With transition-state theory on rev-vdW-DF2//r²SCAN+rVV10, we obtain for the reaction [C4H9O3P]H* + RuO4 → [C4H9O3P]ORuO2(OH)* at a full inhibitor layer of butylphosphonic acid (bound by BuPO3H2 + OH* → PC4H10O3* + H2O; 3.4 per nm²) on amorphous SiO2 with 4.1 OH/nm² (1.45 nm² periodic slab, gas held at 10 Pa) (remark: not checked against measurements; one patch of a glass that a learned potential made; the slab has a lower form; with estimated vibrations) a log10 of the site-normalised net rate (s⁻¹) at 150 °C, parallel reactions not considered of -6.3, a log10 of the site-normalised net rate (s⁻¹) at 250 °C, parallel reactions not considered of -5.0 and a log10 of the site-normalised net rate (s⁻¹) at 350 °C, parallel reactions not considered of -5.0.